Simulation summary

an O vacancy with added NH near the interface of amorphous Al2O3 on amorphous InGaZn4O7, 0.2 Å into the amorphous Al2O3 from interface 1
functional: HSE06
remark: one site in one model; the passivant doesn't stay bonded at the defect
total spin magnetisation in charge state -1: 1 μ_B
peak single-atom spin from Hirshfeld population analysis, on N, in the -1 charge state: 0.57 μ_B

an O vacancy with added N near the interface of amorphous SiO2 on amorphous InGaZnO4 (model 2), 5.7 Å into the amorphous SiO2 from interface 1
functional: HSE06
remark: one site in one model
total spin magnetisation in charge state -1: 0.00 μ_B
N–Si bond length, the shortest bond of the N atom, in charge state -1: 1.602 angstrom
IAO charge of the N atom, charge state -1: -1.26 e

interstitial H near the interface of nitrided SiO2 on 4H-SiC(11-20), 1.5 Å into the 4H-SiC from interface 2, bonded to 1 N at charge +1, bonded to 2 Si at charge -1
functional: HSE06
remark: one site in one model
total spin magnetisation in charge state +1: 0.00 μ_B
H–N bond length, the shortest bond of the H atom, in charge state +1: 1.035 angstrom
IAO charge of the H atom, charge state +1: 0.31 e

copper substituting for gallium together with added hydrogen near the amorphous Al2O3/amorphous InGaZnO4 interface, depth in a-InGaZnO4 = 1.9 Å, relative to interface 1
functional: HSE06
remark: one site in one model; its depth differs with its charge
total spin magnetisation in charge state +2: 1 μ_B
peak single-atom spin from Hirshfeld population analysis, on Cu, in the +2 charge state: 0.73 μ_B

substitutional Mg at the In site with added H near the interface between amorphous Al2O3 and bixbyite In2O3(001), depth into In2O3 (bixbyite) from interface 1: 3.8 Å
functional: HSE06
remark: one site in one model
total spin magnetisation in charge state 0: 0.00 μ_B

Sb on Mo's site in free-standing monolayer 2H-MoTe2
functional: HSE06
remark: the spin is unsure; may be a broken-symmetry spin state; such sites, shapes and spins missed their lab check
μ_spin, net, at charge +2: 1 μ_B
μ_spin, net, at charge +1: 0.0 μ_B

SiO2 on Si(001) (model 3), Si dangling bond (backed by three Si, a centre of the Pb family) with added NH2 near the interface, 0.9 Å into the Si from interface 1
functional: HSE06
remark: one site in one model
total spin magnetisation in charge state 0: 0.00 μ_B

C_S in free-standing monolayer 2H-WS2
functional: HSE06
remark: such sites, shapes and spins missed their lab check
μ_spin, net, at charge 0: 0.0 μ_B
d(C–W) to the nearest neighbour at q = 0: 2.02 angstrom
atomic charge of C by Bader partitioning, total charge 0: -1.02 e
μ_spin, net, at charge -1: 1 μ_B
d(C–W) to the nearest neighbour at q = -1: 2.05 angstrom
atomic charge of C by Bader partitioning, total charge -1: -1.07 e

an O vacancy near the interface of Al2O3 on GaN(0001), 1.1 Å into the amorphous Al2O3 from interface 2, the N face, (000-1), of GaN against Al2O3, at a site bonded to 3 Al
functional: HSE06
remark: one site in one model; the defect moves or rebonds away from this site
total spin magnetisation in charge state -1: 1 μ_B
shortest distance between Al atoms on opposite sides of the vacancy, charge state -1: 2.99 angstrom
peak single-atom spin from Hirshfeld population analysis, on Ga, in the -1 charge state: 0.20 μ_B

Pt interstitial inside the layer of free-standing monolayer 2H-MoS2
functional: HSE06
remark: the same atoms are lower as another defect; such sites, shapes and spins missed their lab check
μ_spin, net, at charge +2: 0.0 μ_B
d(Pt–S) to the nearest neighbour at q = +2: 2.29 angstrom
atomic charge of Pt by Bader partitioning, total charge +2: -0.12 e
μ_spin, net, at charge +1: 1 μ_B
d(Pt–S) to the nearest neighbour at q = +1: 2.28 angstrom
atomic charge of Pt by Bader partitioning, total charge +1: -0.10 e